DFT results

trigonal lithium niobate, substitutional P on the Li site
functional: DD-RSH-CAM
remark: a further charge may be stable
max. stable charge state q: 4 e
lowest stable net charge: 0.00 e

As1 Ge1 Se1 (space group #52), substitutional F on the Se site
functional: DD-RSH-CAM
remark: this method missed its lab check
max. stable charge state q: 1 e
lowest stable net charge: -1 e

cristobalite-like GeSe2 (space group I-42d), interstitial O
functional: DD-RSH-CAM
remark: a lower state may be missing; this method missed its lab check
max. stable charge state q: 2 e
lowest stable net charge: -2 e

tetragonal lead titanate (space group #99), substitutional Si on the Pb site
functional: HSE06 hybrid DFT
max. stable charge state q: 2 e

alpha-quartz silica, substitutional Cu on the Si site
functional: DD-RSH-CAM
remark: the carriers may be the host's own; a charge may not be stable; this method missed its lab check
max. stable charge state q: 1 e

rock-salt magnesium oxide, Zn interstitial defect
functional: DD-RSH-CAM
remark: a further charge may be stable; a lower state may be missing; this method missed its lab check
max. stable charge state q: 2 e
lowest stable net charge: 0.00 e

cubic diamond (carbon), substitutional Br impurity
functional: DD-RSH-CAM
max. stable charge state q: 3 e
lowest stable net charge: -1 e

Re on W's site beside O on Se's site in free-standing monolayer 2H-WSe2
functional: HSE06 hybrid DFT
remark: a charge is only barely stable
upper limit of the stable charge-state range: 1 e
lower end of the range of stable charges: -1 e

CuAu-ordered GaAlAs2 (space group P-4m2), Pt on Al's site, an ordered alloy
functional: DD-RSH-CAM
max. stable charge state q: 1 e
lowest stable net charge: -2 e

zinc-blende InAs (space group F-43m), interstitial Zn
functional: DD-RSH-CAM
remark: a lower state may be missing; this method missed its lab check
max. stable charge state q: 2 e
lowest stable net charge: 0.00 e

B-Ta2O5 (space group C2/c), interstitial Al
functional: r²SCAN with HSE06 band edges
remark: a lower state may be missing; a further charge may be stable
max. stable charge state q: 3 e
lowest stable net charge: 1 e

α-GeSe (space group Pnma), La on Ge's site
functional: DD-RSH-CAM
remark: a further charge may be stable; this method missed its lab check
max. stable charge state q: 1 e
lowest stable net charge: 0.00 e

ScAl7N8 (space group Cm), Ru on Al's site, an ordered alloy, on the 2a site with 4 N neighbours at a mean 1.91 Å
functional: r²SCAN with HSE06 band edges
remark: the carriers may be the host's own; a charge may not be stable
max. stable charge state q: 3 e

cubic boron arsenide (space group #216), substitutional Ge on the B site
functional: r²SCAN with HSE06 band edges
remark: a further charge may be stable; this method missed its lab check
max. stable charge state q: 1 e
lowest stable net charge: 0.00 e

zinc-blende aluminum antimonide, substitutional C on the Al site
functional: r²SCAN+rVV10 with HSE06 band edges
remark: this method missed its lab check
max. stable charge state q: 1 e
lowest stable net charge: -1 e

ordered Ge₀.₂₅Si₀.₇₅ (space group #115), Cr interstitial defect, an ordered alloy
functional: r²SCAN with HSE06 band edges
remark: a lower state may be missing; a further charge may be stable; this method missed its lab check
max. stable charge state q: 1 e
lowest stable net charge: 0.00 e